First-principles data

With r2SCAN meta-GGA, we obtain for Ca6GaN5 (space group P63/mcm) an electron mass (in the ab plane) of 0.44 m_e and an electron mass (along c) of 0.34 m_e.

Calculations on LuTiF6 (space group Immm) with r2SCAN+U yield an electron mass (along b) of 3.3 m_e, an electron mass (along a) of 3.3 m_e and an electron mass (along c) of 13 m_e.

With r2SCAN+U, we obtain for CrSnGeO6 (space group P42nm) an electron mass (in the ab plane) of 5.8 m_e and an electron mass (along c) of 8.6 m_e.

Calculations on Rb2Li2ThS4 (space group C2/m) with r2SCAN+rVV10 yield an electron mass (along b) of 0.67 m_e, an electron mass (along c) of 0.67 m_e and an electron mass (normal to the bc plane) of 21 m_e.

With r2SCAN+rVV10, we obtain for Cs2PdCl2F2 (space group Cmmm) an electron mass (along a) of 0.57 m_e and an electron mass (along b) of 2.8 m_e.

With r2SCAN meta-GGA, we obtain for HgPdF5 (space group C2/c) an electron mass (at 11° from the normal to the bc plane) of 1.0 m_e, an electron mass (along b) of 1.8 m_e and an electron mass (at 11° from c) of 4.1 m_e.

Calculations on Cs2K2HgAs2 (space group R-3m) with r2SCAN+rVV10 yield an electron mass (in the ab plane) of 0.31 m_e and an electron mass (along c) of 0.36 m_e.

With r2SCAN+U, we obtain for K2Mn3(HPO3)4 (space group R-3m) an electron mass (in the ab plane) of 6.1 m_e.

Calculations on ordered KI0.2Br0.8 (space group I4/mmm) with r2SCAN+rVV10 yield an electron mass (in the ab plane) of 0.39 m_e and an electron mass (along c) of 0.40 m_e.

Calculations on C4H5O3F3 (space group P-1) with r2SCAN+rVV10 yield an electron mass (at 9° from [101]) of 5.9 m_e and an electron mass (at 17° from [10−1]) of 20 m_e.

Calculations on K2Zr(NH2)6 (space group R-3c) with r2SCAN meta-GGA yield an electron mass (in the ab plane) of 1.0 m_e and an electron mass (along c) of 3.0 m_e.

Calculations on W2MoSe2S4 (space group P3m1) with r2SCAN+rVV10 yield an electron mass (in the ab plane) of 0.31 m_e and an electron mass (along c) of 15 m_e.

With r2SCAN meta-GGA, we obtain for CdBe2Se3 (space group Fdd2) an electron mass (along a) of 0.21 m_e, an electron mass (along b) of 0.25 m_e and an electron mass (along c) of 0.27 m_e.

Calculations on K4TeO5 (space group I4) with r2SCAN meta-GGA yield an electron mass (in the ab plane) of 0.61 m_e and an electron mass (along c) of 0.66 m_e.

With r2SCAN+rVV10, we obtain for Rb2CdI2Cl2 (space group Ama2) an electron mass (along a) of 0.43 m_e, an electron mass (along c) of 0.47 m_e and an electron mass (along b) of 0.58 m_e.

Calculations on K3TlBe2F8 (space group P-3m1) with r2SCAN meta-GGA yield an electron mass (in the ab plane) of 1.0 m_e and an electron mass (along c) of 12 m_e.

With r2SCAN+rVV10, we obtain for C12H12N4S2 (space group P21/c) an electron mass (at 6° from a) of 1.9 m_e, an electron mass (along b) of 2.1 m_e and an electron mass (at 6° from the normal to the ab plane) of 6.8 m_e.

With r2SCAN+rVV10, we obtain for ordered Rb0.5K0.5HgBr3 (space group R3) an electron mass (in the ab plane) of 0.38 m_e and an electron mass (along c) of 0.29 m_e.

Calculations on ordered Cs0.5Li0.5OsO4 (space group C2/m) with r2SCAN meta-GGA yield an electron mass (at 3° from a) of 4.1 m_e, an electron mass (along b) of 5.8 m_e and an electron mass (at 3° from the normal to the ab plane) of 25 m_e.

Calculations on NaGdO2 (space group I41/amd) with r2SCAN meta-GGA yield an electron mass (in the ab plane) of 0.50 m_e and an electron mass (along c) of 0.37 m_e.

With r2SCAN meta-GGA, we obtain for AlV3O9 (space group C2/c) an electron mass (at 7° from c) of 3.6 m_e, an electron mass (at 7° from the normal to the bc plane) of 8.1 m_e and an electron mass (along b) of 8.2 m_e.

With r2SCAN+rVV10, we obtain for TlCa2PuCl8 (space group P2/m) an electron mass (at 17° from the normal to the ab plane) of 13 m_e.

Calculations on C14H11ClF3N (space group P-1) with r2SCAN+rVV10 yield an electron mass (at 3° from a) of 2.1 m_e, an electron mass (at 13° from c) of 24 m_e and an electron mass (at 13° from the normal to the ac plane) of 35 m_e.

With r2SCAN+U, we obtain for NiSO4 (space group Pnma) an electron mass (along a) of 5.6 m_e and an electron mass (along c) of 12 m_e.

Calculations on Ba2YNpO6 (space group C2/m) with r2SCAN meta-GGA yield an electron mass (at 14° from c) of 12 m_e, an electron mass (at 14° from the normal to the bc plane) of 15 m_e and an electron mass (along b) of 26 m_e.

Calculations on C6H12N2O8 (space group P21/c) with r2SCAN+rVV10 yield an electron mass (at 14° from the normal to the bc plane) of 6.8 m_e, an electron mass (along b) of 14 m_e and an electron mass (at 14° from c) of 22 m_e.

With r2SCAN meta-GGA, we obtain for NaLiMgO2 (space group P3m1) an electron mass (in the ab plane) of 0.43 m_e and an electron mass (along c) of 0.39 m_e.

Calculations on (PCl4)(Cl3) (space group P-421m) with r2SCAN+rVV10 yield an electron mass (in the ab plane) of 2.1 m_e and an electron mass (along c) of 5.5 m_e.

Calculations on SrBiAlS4 (space group P21/m) with r2SCAN+rVV10 yield an electron mass (along b) of 0.46 m_e, an electron mass (at 7° from the normal to the ab plane) of 0.95 m_e and an electron mass (at 7° from a) of 2.6 m_e.

Calculations on Bi3(O2)(PO4)3 (space group C2) with r2SCAN meta-GGA yield an electron mass (along c) of 34 m_e.

Calculations on Ba2YWO6 (space group P42/m) with r2SCAN+U yield an electron mass (in the ab plane) of 0.53 m_e and an electron mass (along c) of 14 m_e.

Calculations on Rb2U3IrO12 (space group R-3m) with r2SCAN meta-GGA yield an electron mass (in the ab plane) of 13 m_e and an electron mass (along c) of 4.4 m_e.